With r2SCAN+rVV10 with HSE06 band edges, we obtain for I-42d MgSiAs2(101) on I-42d ZnSnP2(101), fit 2 (remark: not checked against measurements) a valence offset (film less substrate) of -0.15 eV and a conduction offset (film less substrate) of -0.11 eV.